First-principles data

crystal & space group & case & functional & migration barrier for Ga by vacancies along the easiest path, by a learned potential [eV] \\
\hline
LaGa2 & P6/mmm & ion: Ga, by: vacancy, directions: 1 & a learned potential (on structures that it relaxed and DFT didn't) & 0.50 \\